Simulation summary

compound & space group & theory & remark & formation energy [eV atom⁻¹] \\
\hline
orthorhombic Mg₄S₂SeTe & Amm2 & SCAN & - & -1.40 \\
Co2Ir2Sb4TeSe3 & P1 & MS2 & doubtful: it includes the strain energy of another functional's geometry & -0.42 \\
ScInN2 & Pmmn & DFT (PBEsol) & - & -0.91 \\
triclinic Li₄Si₂SeS₅ & P1 & DFT (LDA) & doubtful: it includes the strain energy of another functional's geometry & -1.11 \\
rhombohedral BaMg₂Cu & R3m & DFT (r2SCAN) & - & 0.02 \\
Zr2CdN & Cmcm & r²SCAN+rVV10 & - & -1.15 \\
trigonal Mn₅Ge & P-3m1 & DFT (PBEsol) & - & -0.04 \\
cubic Ta₃Rh & Pm-3n & DFT (PBEsol) & - & -0.33 \\
hexagonal FrZnI₃ & P6₃/mmc & DFT (PBEsol) & - & -1.08 \\
Nb6PtGa & Pm-3 & DFT (LDA) & - & -0.33 \\
rhombohedral Sr₂BN₂Cl & R-3m & DFT (r2SCAN) & - & -1.74 \\
tetragonal Ag₃Hg₂In₃Te₈ & P-4 & DFT (LDA) & doubtful: it includes the strain energy of another functional's geometry & -0.17 \\
monoclinic ZrSnBr₈ & P2 & r²SCAN+D3(BJ)-ATM & - & -1.37 \\
tetragonal ScRhPt₂ & P4/mmm & optB88-vdW & - & -0.98 \\
rhombohedral ordered Sr₀.₅Ca₀.₅ & R-3m & DFT (LDA) & - & 0.02 \\
V2ZrS5Te & P3m1 & HSE06+D3(BJ) & - & -1.13 \\